Calculated properties

r2SCAN run on CsSb2F7 in C2, no spin finished: density = 4.22 g/cm³, cohesion energy = 3.83 eV atom⁻¹
r²SCAN+rVV10 run on monoclinic KGe₅As₅P₂ in P2₁/c finished: density = 4.10 g/cm³, ΔE vs. competing phases = 19 meV atom⁻¹, cohesion energy = 3.51 eV atom⁻¹
r²SCAN+rVV10 run on rhombohedral YCsTe₂ in R3̄m finished: density = 5.09 g/cm³, ΔE vs. competing phases = -88 meV atom⁻¹, cohesion energy = 4.20 eV atom⁻¹
r2SCAN run on cubic Pd₃Ca in Pm3̄m finished: density = 8.74 g/cm³, ΔE vs. competing phases = 49 meV atom⁻¹, cohesion energy = 4.12 eV atom⁻¹, DOS(E_F) = 0.72 per eV per atom
r²SCAN+rVV10 run on monoclinic WNbK₃O₇ in P2₁/m finished: density = 4.52 g/cm³, ΔE vs. competing phases = 50 meV atom⁻¹, cohesion energy = 5.68 eV atom⁻¹
r²SCAN+rVV10 run on cubic Ba₄Te₃ in I4̄3d finished: density = 5.60 g/cm³, ΔE vs. competing phases = 83 meV atom⁻¹, cohesion energy = 4.07 eV atom⁻¹, DOS(E_F) = 0.67 per eV per atom
r²SCAN+rVV10 run on trigonal Hf₂TlN₃ in P3̄m1 finished: density = 11.75 g/cm³, cohesion energy = 6.43 eV atom⁻¹
r2SCAN run on trigonal Hg₃SiTe₂F₆ in P3̄m1, no spin finished: density = 6.88 g/cm³, cohesion energy = 3.34 eV atom⁻¹
r²SCAN+rVV10 run on orthorhombic In₃P₂SCl in Pmn2₁ finished: density = 4.20 g/cm³, ΔE vs. competing phases = 45 meV atom⁻¹, cohesion energy = 3.39 eV atom⁻¹
r²SCAN+rVV10 run on trigonal Cs₃NO₃I₂ in P321 finished: density = 4.12 g/cm³, cohesion energy = 3.44 eV atom⁻¹
r²SCAN+rVV10 run on trigonal Rb₃Sb₂Cl₉ in P3̄m1 finished: density = 3.17 g/cm³, cohesion energy = 3.07 eV atom⁻¹
r²SCAN+rVV10 run on monoclinic Mg(SCN)₂ (magnesium thiocyanate) in C2/m finished: density = 1.91 g/cm³, ΔE vs. competing phases = 197 meV atom⁻¹, cohesion energy = 5.02 eV atom⁻¹
r2SCAN run on NbOs3 in P63/mmc finished: density = 18.49 g/cm³, ΔE vs. competing phases = 65 meV atom⁻¹, cohesion energy = 7.78 eV atom⁻¹, DOS(E_F) = 1.14 per eV per atom
r2SCAN run on potarite (HgPd) finished: density = 14.57 g/cm³, ΔE vs. competing phases = -24 meV atom⁻¹, cohesion energy = 2.51 eV atom⁻¹, DOS(E_F) = 0.25 per eV per atom [experimental value: density 15.09 g/cm³ (potarite, tetragonal, from X-ray cell)]
r²SCAN+rVV10 run on orthorhombic SiO₂ (silica) in Pna2₁ finished: density = 2.08 g/cm³, ΔE vs. competing phases = 37 meV atom⁻¹, cohesion energy = 6.52 eV atom⁻¹ [experimental value: SiO2 (amorphous, quartz glass): density 2210 kg/m³ (293 K); SiO2 (phase not stated): cohesive energy 1864.9 kJ/mol (standard enthalpy of atomization)]
r2SCAN run on orthorhombic SnLaLiSi in Cmcm finished: density = 5.45 g/cm³, ΔE vs. competing phases = 9 meV atom⁻¹, cohesion energy = 4.04 eV atom⁻¹, DOS(E_F) = 0.21 per eV per atom
r2SCAN run on tetragonal Al₄TiC₄ in I4/m finished: density = 3.10 g/cm³, ΔE vs. competing phases = 285 meV atom⁻¹, cohesion energy = 5.60 eV atom⁻¹, DOS(E_F) = 0.29 per eV per atom
r²SCAN+rVV10 run on TaOCl2 in C2/m finished: density = 5.59 g/cm³, ΔE vs. competing phases = -10 meV atom⁻¹, cohesion energy = 5.61 eV atom⁻¹
r2SCAN run on monoclinic TaMg₂Na₃O₆ in C2/m finished: density = 5.00 g/cm³, ΔE vs. competing phases = 7 meV atom⁻¹, cohesion energy = 5.30 eV atom⁻¹
PBEsol run on trigonal RbKBF₅ in P3m1 finished: density = 2.99 g/cm³
r2SCAN run on trigonal BeBaSi₃O₈ in P3 finished: density = 3.33 g/cm³, cohesion energy = 6.38 eV atom⁻¹
PBEsol run on MAX-phase SnHf₂N finished: density = 12.48 g/cm³, DOS(E_F) = 0.37 per eV per atom
r2SCAN run on Ca3Ni2Ge3 in Cmcm finished: density = 4.77 g/cm³, ΔE vs. competing phases = 36 meV atom⁻¹, cohesion energy = 3.99 eV atom⁻¹, DOS(E_F) = 0.65 per eV per atom
r2SCAN run on tetragonal InHgNb₄Ti₂ in P4/mmm finished: density = 8.83 g/cm³, ΔE vs. competing phases = 5 meV atom⁻¹, DOS(E_F) = 0.84 per eV per atom
r2SCAN run on hexagonal TaH (tantalum monohydride) in P6₃mc finished: density = 14.19 g/cm³, cohesion energy = 5.19 eV atom⁻¹, DOS(E_F) = 0.233 per eV per atom [experimental value: TaH (phase not stated): density 15.1 g/cm³ (298 K)]
r2SCAN run on orthorhombic Al₃Ti₂ in Fdd2 finished: density = 3.67 g/cm³, ΔE vs. competing phases = 44 meV atom⁻¹, cohesion energy = 4.45 eV atom⁻¹, DOS(E_F) = 0.50 per eV per atom
r2SCAN run on trigonal TaTiAlO₆ in P312 finished: density = 6.46 g/cm³, ΔE vs. competing phases = 52 meV atom⁻¹, cohesion energy = 6.89 eV atom⁻¹
r2SCAN run on IrPt2B3 in P-3m1 finished: density = 15.06 g/cm³, cohesion energy = 6.34 eV atom⁻¹, DOS(E_F) = 0.356 per eV per atom
r2SCAN run on orthorhombic Rb₂As₃ in Fmmm finished: density = 3.67 g/cm³, ΔE vs. competing phases = -28 meV atom⁻¹, cohesion energy = 2.57 eV atom⁻¹
r²SCAN+rVV10 run on α-lead dioxide in Pbcn finished: density = 9.79 g/cm³, ΔE vs. competing phases = -57 meV atom⁻¹, cohesion energy = 3.96 eV atom⁻¹, DOS(E_F) = 0.02 per eV per atom [experimental value: density 9530 kg/m³ (α); PbO2 (tetragonal, P42/mnm): cohesive energy 3.3235 eV per atom (0 K)]
r2SCAN run on calcite-type ScBO3 in R-3c finished: density = 3.44 g/cm³, cohesion energy = 7.02 eV atom⁻¹ [experimental value: density 3.47 g/cm³ (calcite, X-ray)]
r2SCAN run on KNbWO6 in Cc finished: density = 4.82 g/cm³, ΔE vs. competing phases = -6 meV atom⁻¹, cohesion energy = 6.19 eV atom⁻¹